When Ag$_{2}$La$_{3}$Ru (P2/m, No. 10) is calculated with r²SCAN, the interband ε2 (0.5 eV) is 69, the interband ε2 (0.75 eV) is 33, the interband ε2 (1 eV) is 21, the interband ε2 (1.25 eV) is 18, the interband ε2 (1.5 eV) is 20 and the interband ε2 (2 eV) is 22. We ran r2SCAN shifted to the HSE06 gap on BBiO$_{3}$ (R$\bar{3}$c, No. 167) and found that its refractive index at long wavelengths is 2.09, its electronic permittivity is 4.38, its refractive index at 589 nm is 2.16, its birefringence at long wavelengths is 0.063, its birefringence at 589 nm is 0.069 and its Abbe number is 23.